DFT results

gaseous HfF2Cl, name: chlorodifluorohafnium / binary-encounter-Bethe (BEB) theory on Hartree-Fock orbitals with an ωB97M-V threshold (remark: not checked against measurements; Hartree-Fock's electronic state may differ from DFT's) / ⟨σ$_{ion}$ v⟩ for Maxwellian electrons at kT_e = 2 eV: 2.6e-16 m³/s / ⟨σ$_{ion}$ v⟩ for Maxwellian electrons at kT_e = 3 eV: 1.7e-15 m³/s / ⟨σ$_{ion}$ v⟩ for Maxwellian electrons at kT_e = 5 eV: 1e-14 m³/s / ⟨σ$_{ion}$ v⟩ for Maxwellian electrons at kT_e = 10 eV: 5.4e-14 m³/s
gaseous Nb(O)Me2, name: dimethyloxoniobium / binary-encounter-Bethe (BEB) theory on Hartree-Fock orbitals with an ωB97M-V threshold (remark: not checked against measurements; Hartree-Fock's electronic state may differ from DFT's) / ⟨σ$_{ion}$ v⟩ for Maxwellian electrons at kT_e = 2 eV: 4.3e-16 m³/s / ⟨σ$_{ion}$ v⟩ for Maxwellian electrons at kT_e = 3 eV: 2.9e-15 m³/s / ⟨σ$_{ion}$ v⟩ for Maxwellian electrons at kT_e = 5 eV: 1.7e-14 m³/s / ⟨σ$_{ion}$ v⟩ for Maxwellian electrons at kT_e = 10 eV: 8.5e-14 m³/s
gaseous IrF(CO)3, name: tricarbonylfluoroiridium / binary-encounter-Bethe (BEB) theory on Hartree-Fock orbitals with an ωB97M-V threshold (remark: not checked against measurements; Hartree-Fock's electronic state may differ from DFT's) / ⟨σ$_{ion}$ v⟩ for Maxwellian electrons at kT_e = 2 eV: 2.5e-16 m³/s / ⟨σ$_{ion}$ v⟩ for Maxwellian electrons at kT_e = 3 eV: 1.9e-15 m³/s / ⟨σ$_{ion}$ v⟩ for Maxwellian electrons at kT_e = 5 eV: 1.3e-14 m³/s / ⟨σ$_{ion}$ v⟩ for Maxwellian electrons at kT_e = 10 eV: 7.4e-14 m³/s
gaseous C2F4, name: tetrafluoroethylene / binary-encounter-Bethe (BEB) theory on Hartree-Fock orbitals with an ωB97M-V threshold (remark: not checked against measurements) / ⟨σ$_{ion}$ v⟩ for Maxwellian electrons at kT_e = 2 eV: 6.5e-17 m³/s / ⟨σ$_{ion}$ v⟩ for Maxwellian electrons at kT_e = 3 eV: 5.3e-16 m³/s / ⟨σ$_{ion}$ v⟩ for Maxwellian electrons at kT_e = 5 eV: 3.9e-15 m³/s / ⟨σ$_{ion}$ v⟩ for Maxwellian electrons at kT_e = 10 eV: 2.6e-14 m³/s
gaseous SeMeCl, name: chloro(methyl)selenium / binary-encounter-Bethe (BEB) theory on Hartree-Fock orbitals with an ωB97M-V threshold (remark: not checked against measurements) / ⟨σ$_{ion}$ v⟩ for Maxwellian electrons at kT_e = 2 eV: 4.1e-16 m³/s / ⟨σ$_{ion}$ v⟩ for Maxwellian electrons at kT_e = 3 eV: 2.8e-15 m³/s / ⟨σ$_{ion}$ v⟩ for Maxwellian electrons at kT_e = 5 eV: 1.6e-14 m³/s / ⟨σ$_{ion}$ v⟩ for Maxwellian electrons at kT_e = 10 eV: 7.8e-14 m³/s
gaseous CH2BrI, name: bromoiodomethane / binary-encounter-Bethe (BEB) theory on Hartree-Fock orbitals with an ωB97M-V threshold (remark: not checked against measurements) / ⟨σ$_{ion}$ v⟩ for Maxwellian electrons at kT_e = 2 eV: 5e-16 m³/s / ⟨σ$_{ion}$ v⟩ for Maxwellian electrons at kT_e = 3 eV: 3.7e-15 m³/s / ⟨σ$_{ion}$ v⟩ for Maxwellian electrons at kT_e = 5 eV: 2.2e-14 m³/s / ⟨σ$_{ion}$ v⟩ for Maxwellian electrons at kT_e = 10 eV: 9.8e-14 m³/s
gaseous HfCpMe, name: (cyclopentadienyl)(methyl)hafnium / binary-encounter-Bethe (BEB) theory on Hartree-Fock orbitals with an ωB97M-V threshold (remark: not checked against measurements; Hartree-Fock's electronic state may differ from DFT's; spin-contaminated) / ⟨σ$_{ion}$ v⟩ for Maxwellian electrons at kT_e = 2 eV: 2.2e-15 m³/s / ⟨σ$_{ion}$ v⟩ for Maxwellian electrons at kT_e = 3 eV: 1e-14 m³/s / ⟨σ$_{ion}$ v⟩ for Maxwellian electrons at kT_e = 5 eV: 4.4e-14 m³/s / ⟨σ$_{ion}$ v⟩ for Maxwellian electrons at kT_e = 10 eV: 1.7e-13 m³/s
gaseous MgBr(NH2), name: amidobromomagnesium / binary-encounter-Bethe (BEB) theory on Hartree-Fock orbitals with an ωB97M-V threshold (remark: not checked against measurements) / ⟨σ$_{ion}$ v⟩ for Maxwellian electrons at kT_e = 2 eV: 3.9e-16 m³/s / ⟨σ$_{ion}$ v⟩ for Maxwellian electrons at kT_e = 3 eV: 3e-15 m³/s / ⟨σ$_{ion}$ v⟩ for Maxwellian electrons at kT_e = 5 eV: 1.7e-14 m³/s / ⟨σ$_{ion}$ v⟩ for Maxwellian electrons at kT_e = 10 eV: 8e-14 m³/s
gaseous NbO(NH2), name: amidooxoniobium / binary-encounter-Bethe (BEB) theory on Hartree-Fock orbitals with an ωB97M-V threshold (remark: not checked against measurements; Hartree-Fock's electronic state may differ from DFT's) / ⟨σ$_{ion}$ v⟩ for Maxwellian electrons at kT_e = 2 eV: 6.8e-16 m³/s / ⟨σ$_{ion}$ v⟩ for Maxwellian electrons at kT_e = 3 eV: 3.5e-15 m³/s / ⟨σ$_{ion}$ v⟩ for Maxwellian electrons at kT_e = 5 eV: 1.7e-14 m³/s / ⟨σ$_{ion}$ v⟩ for Maxwellian electrons at kT_e = 10 eV: 7e-14 m³/s
gaseous W(CO)5(N2), name: pentacarbonyl(dinitrogen)tungsten / binary-encounter-Bethe (BEB) theory on Hartree-Fock orbitals with an ωB97M-V threshold (remark: not checked against measurements; its ionization threshold is unsure; Hartree-Fock's electronic state may differ from DFT's) / ⟨σ$_{ion}$ v⟩ for Maxwellian electrons at kT_e = 2 eV: 1.1e-15 m³/s / ⟨σ$_{ion}$ v⟩ for Maxwellian electrons at kT_e = 3 eV: 5.7e-15 m³/s / ⟨σ$_{ion}$ v⟩ for Maxwellian electrons at kT_e = 5 eV: 2.8e-14 m³/s / ⟨σ$_{ion}$ v⟩ for Maxwellian electrons at kT_e = 10 eV: 1.3e-13 m³/s
gaseous PhNMe2, name: N,N-dimethylaniline / binary-encounter-Bethe (BEB) theory on Hartree-Fock orbitals with an ωB97M-V threshold (remark: not checked against measurements) / ⟨σ$_{ion}$ v⟩ for Maxwellian electrons at kT_e = 2 eV: 1e-15 m³/s / ⟨σ$_{ion}$ v⟩ for Maxwellian electrons at kT_e = 3 eV: 5.9e-15 m³/s / ⟨σ$_{ion}$ v⟩ for Maxwellian electrons at kT_e = 5 eV: 3.1e-14 m³/s / ⟨σ$_{ion}$ v⟩ for Maxwellian electrons at kT_e = 10 eV: 1.4e-13 m³/s
gaseous CrO2HEt, name: ethylhydridodioxochromium / binary-encounter-Bethe (BEB) theory on Hartree-Fock orbitals with an ωB97M-V threshold (remark: not checked against measurements; its ionization threshold is unsure; Hartree-Fock's electronic state may differ from DFT's) / ⟨σ$_{ion}$ v⟩ for Maxwellian electrons at kT_e = 2 eV: 1.1e-16 m³/s / ⟨σ$_{ion}$ v⟩ for Maxwellian electrons at kT_e = 3 eV: 1.2e-15 m³/s / ⟨σ$_{ion}$ v⟩ for Maxwellian electrons at kT_e = 5 eV: 9.6e-15 m³/s / ⟨σ$_{ion}$ v⟩ for Maxwellian electrons at kT_e = 10 eV: 6e-14 m³/s
gaseous AuCl, name: gold monochloride / binary-encounter-Bethe (BEB) theory on Hartree-Fock orbitals with an ωB97M-V threshold (remark: not checked against measurements; its ionization threshold is unsure; Hartree-Fock's electronic state may differ from DFT's) / ⟨σ$_{ion}$ v⟩ for Maxwellian electrons at kT_e = 2 eV: 3e-16 m³/s / ⟨σ$_{ion}$ v⟩ for Maxwellian electrons at kT_e = 3 eV: 2.4e-15 m³/s / ⟨σ$_{ion}$ v⟩ for Maxwellian electrons at kT_e = 5 eV: 1.5e-14 m³/s / ⟨σ$_{ion}$ v⟩ for Maxwellian electrons at kT_e = 10 eV: 7.2e-14 m³/s
gaseous HNO3, name: nitric acid / binary-encounter-Bethe (BEB) theory on Hartree-Fock orbitals with an ωB97M-V threshold (remark: not checked against measurements) / ⟨σ$_{ion}$ v⟩ for Maxwellian electrons at kT_e = 2 eV: 2.4e-17 m³/s / ⟨σ$_{ion}$ v⟩ for Maxwellian electrons at kT_e = 3 eV: 3.2e-16 m³/s / ⟨σ$_{ion}$ v⟩ for Maxwellian electrons at kT_e = 5 eV: 3.2e-15 m³/s / ⟨σ$_{ion}$ v⟩ for Maxwellian electrons at kT_e = 10 eV: 2.3e-14 m³/s
gaseous HfH(iPr)3, name: hydridotriisopropylhafnium / binary-encounter-Bethe (BEB) theory on Hartree-Fock orbitals with an ωB97M-V threshold (remark: not checked against measurements; Hartree-Fock's electronic state may differ from DFT's) / ⟨σ$_{ion}$ v⟩ for Maxwellian electrons at kT_e = 2 eV: 1.1e-15 m³/s / ⟨σ$_{ion}$ v⟩ for Maxwellian electrons at kT_e = 3 eV: 7.2e-15 m³/s / ⟨σ$_{ion}$ v⟩ for Maxwellian electrons at kT_e = 5 eV: 4.3e-14 m³/s / ⟨σ$_{ion}$ v⟩ for Maxwellian electrons at kT_e = 10 eV: 2.1e-13 m³/s
gaseous ZnCl2(py), name: dichloro(pyridine)zinc / binary-encounter-Bethe (BEB) theory on Hartree-Fock orbitals with an ωB97M-V threshold (remark: not checked against measurements) / ⟨σ$_{ion}$ v⟩ for Maxwellian electrons at kT_e = 2 eV: 3.9e-16 m³/s / ⟨σ$_{ion}$ v⟩ for Maxwellian electrons at kT_e = 3 eV: 3.5e-15 m³/s / ⟨σ$_{ion}$ v⟩ for Maxwellian electrons at kT_e = 5 eV: 2.4e-14 m³/s / ⟨σ$_{ion}$ v⟩ for Maxwellian electrons at kT_e = 10 eV: 1.3e-13 m³/s